When one Pd atom filling a single Ti vacancy 1.8 Å beneath the Si-terminated (111) facet of TiSi2 (C54) (lattice parameters a < b < c) is calculated with BEEF-vdW on rescaled rev-vdW-DF2 geometries (remark: the same calculation in rev-vdW-DF2 missed its lab check on pure metals; the clean surface is partly reconstructed), the substitution energy (Pd taken from solid Pd, Ti returned to solid Ti) is 1.29 eV and the segregation energy (from the like site 4.7 Å deep, negative if this site is favored) is -0.40 eV.
We ran r2SCAN+rVV10 on H2O adsorbed on a full inhibitor layer of ethanol (bound by EtOH → C2H5O* + ½ H2; 5.9 per nm²) on clean Mo(110) (lateral cell area: 1.54 nm²) (remark: this method missed its lab check on layers' densities and losses; includes a rearrangement of the surface; the reference surface relaxed to a lower form) and found that its molecular adsorption energy (negative if bound) is -0.60 eV.
We ran r2SCAN+rVV10 on rutile TiO2 ((111) film strained 25% of the way to the lattice of RuO2, space group C2/m, the ideal rutile cell's axes a ≤ b) (remark: not checked against measurements; its symmetry isn't settled) and found that its lattice constant a is 4.570 Å, its lattice constant b is 4.570 Å, its lattice constant c is 2.958 Å, its volume per formula unit is 30.89 Å³ and its largest deviation of a cell angle from 90° is 0.4 degrees.
We ran transition-state theory on rev-vdW-DF2//r2SCAN+rVV10 on MoO2Br2 adsorbed on TiN(111), with a full layer of O in the places of the next N, and H on one O in three (0.93 nm² cell, gas at 10 Pa) (remark: not checked against measurements; crowded by its periodic images; the adsorbed molecule is an ion) and found that its log10 of the equilibrium fractional coverage by the intact molecule, ignoring reactions (250 °C) is -4.0.
We ran r2SCAN meta-GGA on yttrium-doped wurtzite Al0.67Sc0.33N (8.33% of cation sites) ((0001) epitaxial film, -1% biaxial strain, alloy modeled by one Al28Sc16Y4N48 SQS) (remark: the same calculation in r2SCAN+rVV10 missed its lab check) and found that its optical permittivity perpendicular to c is 5.18 and its optical permittivity along c is 5.35.
When an O atom (of a hydroxyl; neighbours Zn at 2.12 Å (which has 4 O), Zn at 2.18 Å (4 O), In at 2.22 Å (5 O); H at 0.972 Å; 0.97 Å from the defect) at interstitial H (charge +1; as a hydroxyl; nearest metals Zn at 2.5 Å, Zn at 2.6 Å, In at 2.7 Å, In at 3.0 Å and Zn at 3.3 Å) in amorphous In-Ga-Zn-O (In:Ga:Zn = 5:1:6) is calculated with LAK with a full core hole on r2SCAN geometries (remark: such values missed their lab check; a learned potential made the glass), the shift of the onset of the O K-edge absorption (relative to the same atom without the defect) is 1.77 eV and the shift of the centroid of the O K-edge absorption (relative to the same atom without the defect) is 0.62 eV.
We ran r2SCAN meta-GGA on scandium-doped wurtzite AlN (8.33% of cation sites) ((0001) epitaxial film, biaxial strain of +3%, alloy modelled by one Al44Sc4N48 SQS, spatially uniform P reversal passing through hexagonal BN-like layers) (remark: not checked against measurements) and found that its switching barrier is 177.8 meV per formula unit and its energy of the reversed state relative to the start, with the dopants left in place is 0.0 meV per formula unit.
When cubic NiP2 (space group Pa-3) is calculated with optB88-vdW//rev-vdW-DF2 (remark: not checked against measurements), the harmonic free energy of formation at 200 °C (from solid Ni and black phosphorus) is -0.361 eV/atom, the harmonic free energy of formation at 300 °C (from solid Ni and black phosphorus) is -0.356 eV/atom and the harmonic free energy of formation at 400 °C (from solid Ni and black phosphorus) is -0.351 eV/atom.
When a 2-atom Pd cluster on bare β-Mo2N(001) is calculated with DFT (PBEsol) (remark: the same calculation in r2SCAN+rVV10 missed its lab check; reactions weren't searched for, so a lower one may exist), the energy of a form that breaks surface bonds, relative to the lowest intact form is -0.34 eV.
We ran r2SCAN + dilute-defect thermodynamics on interstitial Si in ZrSi (space group Cmcm) (in an open site, not as a dumbbell, lowest such form found) (remark: not checked against measurements) and found that its effective (Arrhenius) formation energy at 300 °C (stoichiometric crystal) is 4.68 eV, its effective (Arrhenius) formation energy at 300 °C (0.2 at.% excess Si) is 3.03 eV and its effective (Arrhenius) formation energy at 300 °C (0.2 at.% excess Zr) is 6.95 eV.
We ran r2SCAN meta-GGA on an O atom (bonded to 2 Ga and 2 Zn; 2.59 Å from the defect) at an O vacancy holding one H (charge -1; as H on metal; the missing O was bonded to 2 Ga and 2 Zn; nearest metals Ga at 1.3 Å, Zn at 1.8 Å, Zn at 2.0 Å, Zn at 3.1 Å and Ga at 3.6 Å) in amorphous In-Ga-Zn-O (In:Ga:Zn = 1:3:6) (remark: such values missed their lab check; a learned potential made the glass; metals trap two of the electrons, and in HSE06 such forms are almost never as stable as charge +1; includes a lasting rearrangement of the glass) and found that its quadrupole coupling C_Q of ¹⁷O is 4.16 MHz and its field-gradient asymmetry η is 0.47.
When gaseous CuMe2⁺ (rearranged, cation of: dimethylcopper) is calculated with ωB97M-V//ωB97X-D3(BJ), the ground-state spin multiplicity is 1.
When YPtP (space group P-6m2) (r2SCAN lattice parameters and atomic positions) is calculated with r2SCAN+SOC + Boltzmann transport with a constant relaxation time (remark: the same calculation in r2SCAN missed its lab check on Hall coefficients for a constant mean free path; a component's sign depends on the scattering that is assumed), the ordinary weak-field Hall coefficient at 295 K (negative if electron-like) (field along a) is -0.150 ×10⁻¹⁰ m³/C, the ordinary weak-field Hall coefficient at 295 K (negative if electron-like) (field along c) is 13.0 ×10⁻¹⁰ m³/C and the ordinary weak-field Hall coefficient at 295 K (negative if electron-like) (averaged over directions) is 4.22 ×10⁻¹⁰ m³/C.
We ran unimolecular rate theory on ωB97M-V//PBE0-D3(BJ) on gaseous AlBr2Cl (partial pressure 10 Pa in 100 Pa of N2) (remark: this method missed its lab check on main-group rates) and found that its log10 of an upper bound on the total one-step unimolecular decomposition rate in s⁻¹ (100 °C) is -42.5, its log10 of an upper bound on the total one-step unimolecular decomposition rate in s⁻¹ (200 °C) is -30.8, its log10 of an upper bound on the total one-step unimolecular decomposition rate in s⁻¹ (300 °C) is -23.3 and its log10 of an upper bound on the total one-step unimolecular decomposition rate in s⁻¹ (400 °C) is -18.1.
When gaseous MoCl5(NHtBu) (name: (tert-butylamido)pentachloromolybdenum) is calculated with ωB97X-D3(BJ) (remark: the neutral has a lower form), the Hirshfeld charge on the Mo atom is 0.72 e, the least positive Hirshfeld charge on one Cl atom is -0.20 e, the most positive Hirshfeld charge on one Cl atom is -0.11 e and the Hirshfeld charge on the tert-butylamido ligand is 0.10 e.
When the reaction Ru(chd)(CO)3 → Ru(chd)(CO)2* + CO (neutral ligand's displacement; chd = 1,3-cyclohexadiene) on hydroxylated monoclinic-phase HfO2 (-111), OH site density 2.3 per nm² terminal plus 2.3 per nm² bridging (1.31 nm² slab cell) is calculated with r2SCAN+rVV10, the Bader charge of the reacting O atom at the transition state is -1.33 e, the Bader charge of the reacting Ru atom at the transition state is 0.86 e and the Bader charge of the reacting C atom at the transition state is 0.98 e.
When the gas-phase reaction GeMe3(OtBu) → GeMe3 + OtBu is calculated with ωB97M-V//PBE0-D3(BJ) (remark: not checked against measurements), the bond dissociation enthalpy at 298 K is 389.3 kJ/mol, the Gibbs energy of reaction at 298 K and 1 bar is 334 kJ/mol, the Gibbs energy of reaction at 500 K and 1 bar is 295 kJ/mol and the Gibbs energy of reaction at 700 K and 1 bar is 256 kJ/mol.
We ran PBE0-D3(BJ) on the gas-phase reaction AlMe2(OtBu) → AlMe2 + OtBu (remark: not checked against measurements) and found that its bond dissociation enthalpy at 298 K is 466.2 kJ/mol and its reaction entropy at 298 K and 1 bar is 173 J/(mol K).
We ran RPBE on r2SCAN geometries on an Ir dopant on a Sc site in scandium trialuminide (Al3Sc) (space group Pm-3m) (rich conditions defined by equilibrium with the elemental solids or by vacancy formation energies falling to zero, other intermetallic or compound phases disregarded) (remark: not checked against measurements) and found that its solution energy (Al-rich, Ir from bulk Ir) is -0.62 eV and its solution energy (Sc-rich, Ir from bulk Ir) is 1.13 eV.
We ran B2GP-PLYP-D3(BJ)//ωB97X-D3(BJ) on the gas-phase ion-pair formation e⁻ + BMe2(OCH2CF3) → BMe(OCH2CF3)⁺ + CH3⁻ + e⁻ (remark: not checked against measurements) and found that its thermochemical threshold energy at 0 K is 10.45 eV.
When the aqueous cleavage of the Si-N bond of Si(NH2)3-NHSiH3 (a cluster model of silicon nitride) by NH2OH (by its O) (3 additional explicit water molecules, 1 M etchant, associative mechanism) is calculated with PBE0-D3(BJ)/SMD//B3LYP-D4 (remark: this method missed its lab check; in ωB97M-V/SMD it lies below a neighboring minimum, so is no barrier from that side), the Gibbs energy of the second transition state relative to the separated reactants (H transfer, 25 °C) is 42.6 kJ/mol.
When the wet-etch reaction in which aqueous H3O⁺ hydrolyzes the Si-O bond of SiF3-OPO(OH)2 (a molecular model of phosphosilicate glass) (3 additional explicit water molecules, 1 M etchant, associative mechanism) is calculated with B3LYP-D4/C-PCM (remark: this method missed its lab check; probably too high, as the hydronium must stay beside the bond), the Gibbs energy rise at 25 °C (between the two points that set ωB97M-V's barrier) is 25.5 kJ/mol.
When the product complex of the gas-phase protolysis Rh(CH2CHCH2)3 + HN(CH3)2 → Rh(CH2CHCH2)2(N(CH3)2) + CH3CHCH2 (singlet state) is calculated with ωB97X-D3(BJ), the Rh-C distance (bond that the reaction breaks) is 2.27 Å, the Rh-C Mayer bond order (bond that the reaction breaks) is 0.92, the H-N distance (bond that the reaction breaks) is 3.12 Å, the H-N Mayer bond order (bond that the reaction breaks) is 0.00, the Rh-N distance (bond that the reaction forms) is 2.09 Å and the Rh-N Mayer bond order (bond that the reaction forms) is 0.58.
When the reaction Ru(dmpd)* → Ru* + dmpd* on Ru(10-15) (dmpd: 2,4-dimethylpentadienyl) is calculated with optB88-vdW//rev-vdW-DF2 (remark: the same calculation in rev-vdW-DF2 missed its lab check; an earlier saddle may be higher), the activation barrier from the adsorbed reactant is 0.25 eV.